{"compound": "clean (0001) surface of cobalt", "system": "surface Co atom (bonded to 9 Co, and to Cl of the adsorbate; 0.1 Å above the adsorbate-free surface's top heavy atom; one of 8 alike) beside the adsorbed product of the step TaCl5 → TaCl4* + Cl*, coverage 1.19 per nm²", "method": "r²SCAN on r²SCAN+rVV10 geometries", "remark": "the product may have lower forms", "Bader effective charge of cobalt in the ground state [e]": 0.10, "Q_Bader of Co (final state, incl. core-hole charge) [e]": -0.02, "Co local magnetic moment (spin part, ground state) [Bohr magnetons]": 1.86, "Co atomic spin moment (core-hole state) [Bohr magnetons]": 0.51, "initial-state Co 2p3/2 CLS range over like atoms (max − min) [eV]": 0.06}
{"compound": "Co_i in amorphous Nb2O5", "system": "charge +2, mean over cells", "method": "r²SCAN", "remark": "a learned potential made the glass", "Bader charge of Co at the start of migration [e]": 1.42, "M_tot (initial state of migration) [Bohr magnetons]": 3, "nearest-neighbor distance of Co in the initial state of migration [angstrom]": 1.97, "E_strain of the glass (initial state of migration) [eV]": 1.67}